DFT results

r2SCAN gives TaPtCu2 (Pmmn, No. 59) a formation energy of -0.29 eV atom⁻¹.
r2SCAN predicts that Ti2Fe2Ir4CoNi3Ga4 (Fmm2, No. 42) (remark: doubtful: it includes the strain energy of another functional's geometry) has a formation energy of -0.51 eV atom⁻¹.